When Ba2GaGeTe5 (#36) is calculated with r2SCAN+rVV10, the mean energy of the filled germanium 4s states measured from the Fermi level is -7.43 eV, the occupation n_4p per Ge atom is 2.2, the occupation n_5s per Te atom is 1.8, the mean energy of the filled tellurium 5s states measured from the Fermi level is -10.45 eV, the occupation n_5p per Te atom is 4.7 and the mean energy of the filled tellurium 5p states measured from the Fermi level is -1.81 eV.

We ran DFT (r2SCAN) on U4PSe3 (P2/m) and found that its mean energy of the filled selenium 4p states measured from the Fermi level is -4.75 eV.

We ran r2SCAN+rVV10 on Sb4ScY3 (#13) and found that its mean energy of the filled antimony 5p states measured from the Fermi level is -2.32 eV.

When PuRuSb (#189) is calculated with DFT (r2SCAN), the mean energy of the filled antimony 5s states measured from the Fermi level is -10.06 eV, the occupation n_5p per Sb atom is 3.1 and the mean energy of the filled antimony 5p states measured from the Fermi level is -3.59 eV.